Calculated properties

According to optPBE-vdW, SnTe5(100) surface in #10 (t_film = 11.0 Å) has an electronic DOS in a window of about ±0.2 eV centered on the Fermi energy of 0.714 states/eV per atom.
At the HSE06 level, CdInAsS(11-20) surface in #160 (t_film = 8.5 Å) shows an average nearest-neighbor distance ⟨dNN⟩ of 2.532 Å, a slab thickness between the outermost nuclei of 7.165 Å and a minimum atomic pair distance r_min of 2.467 Å.
According to r2SCAN+rVV10, the Re(Ag) defect in silver aluminum ditelluride (AgAlTe2) in #122 (substituted fraction x = 1/8) has a net spin magnetisation per cell of 2 μB and a largest single-site spin moment (m_max) of 1.238 μB.
According to r2SCAN, CdHg4Se3STe in C2221 has a theoretical density of 7.309 g/cc, an average nearest-neighbor distance ⟨dNN⟩ of 2.637 Å, a lattice constant a of 6.222 Å, a b of 30.79 Å, a cell parameter along the c axis of 6.222 Å and an average distance between Se and its 4 nearest neighbours of 2.680 Å.
According to r2SCAN, YNiF5(100) surface in #15 (t_film = 8.1 Å) (remark: not the ground state) has an ionisation energy of 7.54 eV.
At the r2SCAN+SOC level, the neutral V(C) defect (site 3 of 8) in TaSiC2 in #160 (supercell size: 48 atoms) shows an electronic DOS in a window of about ±0.4 eV centered on the Fermi energy of 0.276 states/eV per atom.
According to r2SCAN, Na2HgF4 in #12 has a ΔHf of -2.37 eV/atom.
According to r2SCAN+rVV10, SnGeS3 in #14 has an electron effective mass m* of 1.05 mₑ.